First-principles data

YCu<sub>4</sub>Al<sub>8</sub> in I4/mmm, -1% (100) biaxial strain by SevenNet-l3i5 (machine-learned potential) -> cell volume per atom 15.2 Å^3/atom
Cd6Se5Te in Cm, +0.8% biaxial strain in the (100) plane by DFT-LDA -> cell volume per atom 28.4 Å^3/atom
LiAgH<sub>2</sub>O<sub>2</sub> in Pm by DFT (PBEsol) -> cell volume per atom 10.2 Å^3/atom
VNbO<sub>4</sub> in Cmmm, -0.5% (001) biaxial strain by DFT (PBE) -> cell volume per atom 11.1 Å^3/atom